{"compound": "2×1-reconstructed Si(001), otherwise H-terminated", "system": "reaction SiH3Cl(g) → SiH3* + Cl* (dissociative adsorption; SiH3 goes to the Ge atom and Cl to the Si atom) at the two atoms of one dimer (bare Si and bare Ge), cell cross-section 2.36 nm² parallel to the surface", "method": "r2SCAN+rVV10", "Si–Ge distance for the bond formed in the reaction, in the product [Å]": 2.38, "Cl–Si distance for the bond formed in the reaction, in the product [Å]": 2.09}